Task: estimate the DFT-r2SCAN result for a regular Si-Si bond near the interface of SiO2 on Si(001) under 1.5% biaxial compression (depth 1.6 Å in Si (interface 1), 1 O + 3 Si coordination) (remark: one site in one model; shallow levels aren't counted).
Answer: stable defect charge state q from VBM to CBM of Si 0.00 e